MgAuAl2 [Cmcm]
functional: r2SCAN
mean atomic volume: 17.9 Å^3/atom

orthorhombic YIr₂GaB [Cmcm]
functional: r2SCAN
mean atomic volume: 16.3 Å^3/atom

La2InGe [Amm2]
functional: r2SCAN
mean atomic volume: 30.0 Å^3/atom

Cs4Y3NpTe8 [R-3m]
functional: r²SCAN+rVV10
mean atomic volume: 39.5 Å^3/atom